fcc Cs was studied in LDA (remark: doubtful: it includes the strain energy of another functional's geometry), where its energy relative to bcc equals 0.63 meV per atom.